According to PBEsol, F segregated at the Σ5 (210)[001] symmetric tilt grain boundary in fcc Au (one solute atom per 0.76 nm²) (remark: the same calculation in r2SCAN missed its lab check) has a minimum segregation energy over all sites, relative to a substitutional site in bulk Au (negative if bound) of -0.46 eV.